Simulation summary

Task: estimate the r²SCAN result for an In dopant on a Zn site (In_Zn) in ZnGeN2 (R-3m, no. 166) (1 out of 7).
Answer: lattice constant a 2.991 Å, lattice constant c 15.27 Å, mean distance from the doped site to its 6 nearest neighbours 2.256 Å and change in volume per atom 3.462 %